Calculated properties

At the PBEsol+DMFT level, Pt₂ZnNb (space group P4/mmm, #123) shows a largest paramagnetic-state d-shell local moment at long times of 0.283 Bohr magnetons, a largest instantaneous d-shell magnetic moment of 1.774 Bohr magnetons and a quasiparticle mass enhancement of 1.143.
According to PET-MAD-S 1.6 (machine-learned potential), ordered LiIn₀.₅Al₀.₅S₂ (space group I4̄2m, #121) has a second-order elastic constant C44 of 25.35 GPa, a highest phonon frequency at q = 0 for the cell used in the calculation of 453.5 cm⁻¹, an isotropic Poisson ratio (VRH) of 0.297, a vL (polycrystal) of 5.208 km s⁻¹, a polycrystalline transverse sound velocity of 2.799 km s⁻¹ and a Debye temperature from elastic constants of 336.8 K.
At the DFT (r2SCAN) level, ordered Sc₀.₅In₀.₂₅Al₀.₂₅N (space group R3m, #160) (+2.25% (0001) biaxial strain) shows a lattice constant a of 3.216 Å, a c lattice constant of 30.46 Å, a mass density of 5.255 g/cc, a mean nearest-neighbor separation of 2.224 Å, a minimum first-shell coordination distance d_min of N of 2.151 Å and a distance from N to its farthest first-shell neighbor of 2.341 Å.
At the DFT (PBEsol) level, ordered Ta₀.₅Nb₀.₅CoSi₀.₂₅Ge₀.₇₅ (space group I4̄2m, #121) shows a polycrystalline transverse sound velocity of 3.394 km s⁻¹ and a Debye temperature from elastic constants of 457.6 K.
According to DFT (PBEsol), Sc2HfAg (space group P4/mmm) has a Hill-averaged shear modulus GH of 41.62 GPa, a Hill-averaged Young's modulus of 107.3 GPa, a second-order elastic constant C11 of 148.8 GPa, a second-order elastic constant C12 of 37.33 GPa, a second-order elastic constant C13 of 68.89 GPa and a second-order elastic constant C33 of 115.0 GPa.
At the rSCAN level, 2H-TaS₂ (space group P6₃/mmc, #194) (-1.5% (0001) biaxial strain) shows a mean density of states in a window of roughly ±0.2 eV centred on EF of 0.730 states/eV per atom.
According to DFT (PBEsol), GaTaO4 (space group C2/m) has a Hill-averaged shear modulus GH of 66.48 GPa, a Hill-averaged Young's modulus of 178.5 GPa, an isotropic Poisson ratio (VRH) of 0.342, a vL (polycrystal) of 6.299 km s⁻¹ and a polycrystalline transverse sound velocity of 3.084 km s⁻¹.
At the MS1 level, AlTiIn₂Sb₂P₂ (space group P1, #1) shows a net magnetic moment μ of 0.12 μB/atom.
At the hybrid DFT (HSE06) level, PdNb₂ (space group Fmmm, #69) shows a volume per atom of 16.6 Å³ per atom.
At the hybrid DFT (HSE06) level, GaAsO₄ (space group F4̄3m, #216) shows a calculated lowest direct band-gap energy E_dir of 4.994 eV.
According to revTPSS, SnBaF₆ (space group Fm3̄m, #225) has a volume per atom of 24.1 Å³ per atom.
According to PET-OMAD-S (machine-learned potential), Mo₄W₅ (space group I4/mmm, #139) (-2% (100) biaxial strain) has a ΔE vs. the undeformed cell of 18.16 meV atom⁻¹ and a half-trace of the in-plane stress tensor (compression negative) of -9.641 GPa.
At the DFT (PBEsol) level, In₃AsS₃ (space group Cm, #8) (remark: doubtful: the gap is so narrow that the bands may be inverted) shows a mh* (harmonic average over directions) of 0.637 m_0.
At the r2SCAN+rVV10 level, ZnZrHf (space group P6₃/mmc, #194) shows a ΔHf of -0.10 eV atom⁻¹.
At the DFT-LDA level, Mo₂PbCaO₈ (space group I4̄, #82) shows a mh* (harmonic average over directions) of 1.684 m_0 and a ΔH_mix relative to CaMoO₄ (I41/a) and PbMoO₄ (I41/a) of 12.10 meV atom⁻¹.
According to DFT (r2SCAN), BaCu2O2 (space group I41/amd) has a calculated bandgap of 1.65 eV.